Calculated properties

When LiCaTa2O6F (Imma) is calculated with r²SCAN, the mh* along b is 2.1 m0, the effective mass of holes in the c direction is 2.6 m0 and the a-axis hole effective mass is 3.2 m0. We ran r²SCAN on Ca2Ni3GaSi4 (P-4m2) and found that its calculated bandgap energy is 0.0 eV. We ran r2SCAN shifted to the HSE06 gap on Cs2Al2O(AsO4)2 (P-1) and found that its long-wavelength refractive index is 1.60, its optical dielectric constant is 2.56, its refractive index n (λ = 589 nm) is 1.61, its long-wavelength birefringence is 0.029, its Δn at 589 nm is 0.031 and its νd is 60. We ran r2SCAN+U+rVV10 on CsCu2NiCl8 (P-3) and found that its calculated Eg (insulating spin channel) is 2.94 eV.